Computed values

Calculations on AgIn₃As₂Te₂ in No. 115 with DFT-PBEsol yield a bulk modulus of 51 GPa.

With DFT-r2SCAN, we obtain for Ga3NP2 in P3m1 a bulk modulus of 104 GPa.

Calculations on HfMgTi₂Sb₂ in No. 107 (cell parameters taken from HfMgTi₂Bi₂) with DFT-r2SCAN yield a bulk modulus of 67 GPa.

Calculations on Cu₂Ag in No. 139 (cell parameters taken from Pd₂Ag) with PET-OMat-S (machine-learned potential) yield a bulk modulus of 46 GPa.

Calculations on Ti₅Ta₄Pt in No. 123 with EAM (force field) yield a bulk modulus of 156 GPa.

With DFT-PBEsol, we obtain for SrO₆Br₂ in No. 15 (cell parameters taken from BaO₆Br₂) a bulk modulus of 15 GPa.

With DFT-PBEsol, we obtain for MgZnIn₂ in No. 166 a bulk modulus of 49 GPa.

With PET-OMat-S (machine-learned potential), we obtain for NbPt in No. 62 a bulk modulus of 212 GPa.

Calculations on Mg5Sn3 in P4/mmm (on the lattice of Cd5Sn3) with DFT-PBEsol yield a bulk modulus of 44 GPa.

Calculations on SrPdAl₃ in No. 107 with DFT-HSE06 yield a bulk modulus of 71 GPa.

With PET-OMat-S (machine-learned potential), we obtain for Ru₂CoAl₂ in No. 139 a bulk modulus of 173 GPa.

With DFT-HSE06, we obtain for TaRhNi₂ in No. 123 a bulk modulus of 257 GPa.

With PET-OMat-S (machine-learned potential), we obtain for Cr₂Pt₃Cu in No. 123 a bulk modulus of 200 GPa.

Calculations on Y₂Pb in No. 129 (cell parameters taken from Y₂Sb) with PET-MAD-S 1.6 (machine-learned potential) yield a bulk modulus of 66 GPa.

With PET-OMAD-S (machine-learned potential), we obtain for Cd₄Sn₃S₇ in No. 44 a bulk modulus of 68 GPa.

Calculations on Fe₃InCd₂ in No. 123 with DFT (LDA) yield a bulk modulus of 134 GPa.

With MACE-MPA-0 (machine-learned potential), we obtain for Cu₅Al₄ in No. 139 a bulk modulus of 119 GPa.

Calculations on Hf₂FeN in No. 166 with MACE-MPA-0 (machine-learned potential) yield a bulk modulus of 125 GPa.

With DFT-HSE06, we obtain for CaCdV₂O₇ in No. 5 a bulk modulus of 85 GPa.

Calculations on RuFe₂Al₃ in No. 123 with SevenNet-l3i5 (machine-learned potential) yield a bulk modulus of 186 GPa.

With MACE-MPA-0 (machine-learned potential), we obtain for Y₂ZrN₃ in No. 164 a bulk modulus of 186 GPa.

With SevenNet-0+D3(BJ) (machine-learned potential), we obtain for C20H8Se2 in P21/c (remark: doubtful: it relaxed to a cell whose proportions differ from the given one's by over 8%) a bulk modulus of 10 GPa.

With SevenNet-l3i5 (machine-learned potential), we obtain for MgCdRh₈Zn₄Sn₂ in No. 139 a bulk modulus of 170 GPa.

Calculations on Y₂ScInN in No. 123 with DFT-PBEsol yield a bulk modulus of 100 GPa.